DFT results

Cd₂Zn₅Te₇ [R3m, no. 160] / Stillinger-Weber (force field) / softest optical mode frequency at q = 0 (negative if unstable): 22.23 cm-1